Simulation summary

We ran r2SCAN+rVV10 on PH₃ on θ = 0.5 ML O (threefold hollows, 2×1) on Mo(110) (intact molecule, surface coverage 0.89 nm^-2) and found that its length of the shortest adsorbate-to-surface P-Mo bond is 2.50 Å and its largest P-H bond length change upon adsorption is -0.010 Å.
We ran r2SCAN+rVV10 on tetragonal (P42/nmc) ZrO2 with La on 3.12% of the cation sites, Al on 3.12% of the cation sites and compensating vacancies on 1.56% of the O sites (stress-free, one quasi-random Zr30LaAlO63 cell) and found that its mass density ρ is 6.013 g/cc and its ω_eff of the polar phonons is 219 cm⁻¹.
When a C atom (in C5H5Hf; bonded to H, 2 C and Hf; one of 5 alike) of the adsorbed product of the step O-H* + (O)2Hf(C5H5)(NMe2)* → (O)3Hf(C5H5)* + HNMe2 (earlier: HfCp(NMe2)3 binds at O-H and loses NMe2 as HNMe2, then the grafted group loses NMe2 as HNMe2 to another O-H) on hydroxylated monoclinic HfO2(-111), with 2.3 terminal OH and 2.3 bridging OH per nm² (coverage 0.76 per nm²) is calculated with PBEsol ΔSCF on r2SCAN+rVV10 geometries (remark: its lab check passed, but had no case like this; the product may have lower forms), the EB(C 1s) (adsorbate-free surface E_vac = 0, calibrated to one experimental line) is 290.10 eV.
We ran HSE06 on a Ti_Hf center in ordered Hf₀.₅Zr₀.₅O₂ (#7) (polar orthorhombic phase, Hf and Zr in alternate (001) planes, charge +2, spin 1, about C1 symmetry, nucleus: O with 1 Ti at 1.94 Å, 2 Zr at 2.16 to 2.36 Å and 1 Hf at 2.31 Å, 2.66 Å from the atom with the most spin) (remark: a lower, rearranged state exists) and found that its ¹⁷O HFC principal value Aii (lowest in magnitude) is 0.39 MHz, its oxygen-17 hyperfine interaction tensor eigenvalue with the middle absolute value is -0.45 MHz, its ¹⁷O HFC principal value Aii (greatest in magnitude) is -8.16 MHz and its core-polarization contribution to the ¹⁷O isotropic hyperfine coupling constant is 2.22 MHz.
We ran r2SCAN with half a core hole on an O atom (neighbours Zn at 2.05 Å (which has 4 O), In at 2.07 Å (6 O), In at 2.12 Å (6 O)) in a-InGaZnO (In:Ga:Zn = 4:1:1) (pristine, quenched model 4, 1 eV broadening, energies calibrated against the measured ZnO peak) (remark: such values missed their lab check; a learned potential made the glass) and found that its onset energy of the oxygen K-edge NEXAFS spectrum at the 0.25 Mb level is 531.30 eV, its intensity-weighted mean energy of the O K-edge absorption (528–548 eV) is 538.22 eV, its O K-edge XANES peak energy (peak 1 of 4) is 533.8 eV, its energy of the 2nd of 4 peaks in the O K-edge XANES is 537.7 eV, its E_peak (O K-edge absorption, peak 3 of 4) is 539.4 eV and its O K-edge XAS peak position (4th of 4 peaks) is 541.5 eV.
When a Zn atom (neighbours O at 1.85, 1.92, 2.11 and 2.16 Å; nearest metal Ga at 2.82 Å; 2.77 Å from the defect) at an O vacancy (charge +1; the missing O was bonded to 1 Ga and 3 Zn; nearest metals Ga at 1.6 Å, Zn at 2.0 Å, Zn at 2.7 Å, Zn at 2.8 Å and Ga at 3.6 Å) in am-InGaZnO₄ is calculated with LAK on r2SCAN geometries (remark: not checked against measurements; a learned potential made the glass; the isotropic part lacks core polarization; this form is never the stable one in HSE06), the isotropic HFCC of ⁶⁷Zn is -5.9 MHz, the ⁶⁷Zn hyperfine coupling Axx (smallest-magnitude principal value) is -4.9 MHz, the intermediate-magnitude ⁶⁷Zn A-tensor principal component is -6.0 MHz and the largest-magnitude ⁶⁷Zn A-tensor principal component is -6.8 MHz.
We ran ωB97M-V//r2SCAN+rVV10 on H₂S adsorbed on AlN(10-10), with one F on each top Al and one H on each top N (intact molecule, surface coverage 1.08 nm^-2) (remark: not checked against measurements) and found that its adsorption energy, defined as E(adsorbate/surface) − E(surface) − E(free adsorbate) is -0.47 eV.
We ran RPBE-D3//r2SCAN+rVV10 on MeSO3H adsorbed on Si(100)-(2×1), with one OH and one H on each dimer, and every OH on the same side of the row (coverage 0.85 per nm², reacted: split into CH4SO2 (unbound) and O (on Si), 1 S-O bond opened) (remark: not checked against measurements; other products may be lower) and found that its reactive adsorption energy relative to the gas-phase molecule (negative = exothermic) is -2.25 eV.
When the reaction Si-O + H2O → Si-OH + H-O of one molecule with one Si-O bond in amorphous SiO₂ (OH/Si = 1/6, modeled as Si₃₆O₇₅H₆) (one bond chosen as representative, 1.62 Å long, coordination 4 O at the attacked Si and 2 Si at the leaving O, angle at that O 142°) is calculated with rev-vdW-DF2 on r2SCAN+rVV10 geometries (remark: the same calculation in r2SCAN+rVV10 missed its lab check on reaction energies; the glass is a bond-switching model), the energy of the product minus that of the free molecule plus the empty glass is 0.17 eV.
We ran ωB97M-V//ωB97X-D3(BJ) on the gas-phase reaction PbBr₂⁻ → PbBr⁻ + Br (remark: not checked against measurements) and found that its energy of dissociation at 0 K is 3.42 eV.
When the oxygen vacancy near the interface between Al₂O₃ and As-terminated In₀.₅Ga₀.₅As(001) (5.2 Å into the amorphous Al2O3 from interface 1, the upper As-terminated (001) face of In0.5Ga0.5As against Al2O3, total charge +1, reaction: H in the O vacancy → the vacancy + H on a nearby anion) is calculated with HISS (remark: one path at one site in one model; the products have a lower arrangement; not checked against measurements), the reverse reaction barrier is 0.26 eV and the energy change of the reaction (products minus reactants) is 3.22 eV.
We ran a collision-limit estimate on r2SCAN-D4//PBE0-D3(BJ) on the gas-phase reaction TaF5(PH3) → TaF5 + PH3 (remark: not checked against measurements) and found that its common logarithm of an upper bound on the high-pressure-limit rate constant in s⁻¹ at 200 °C is 10.3, its common logarithm of an upper bound on the high-pressure-limit rate constant in s⁻¹ at 300 °C is 11.3 and its common logarithm of an upper bound on the high-pressure-limit rate constant in s⁻¹ at 400 °C is 12.0.